Formula  Space group  System  Theory  Remark  Result
diamond cubic Si  Fd-3m, No. 227  Y_i, N↑ − N↓ equivalent to 0 μB at q = +3 and 1 μB at q = +2  DD-r2SCAN  -  transition level above valence band (+3/+2) 0.21 eV; transition level below conduction band (+3/+2) 0.94 eV
substitutional Nb at the W site in a freestanding 2H-WSe2 monolayer under a compressive biaxial strain of 2%  -  -  HSE06 hybrid DFT  depends on the cell's size; such values missed their lab check  transition level above valence band (0/-1) 0.51 eV; transition level below conduction band (0/-1) 1.64 eV; transition level relative to the vacuum level (0/-1) -4.89 eV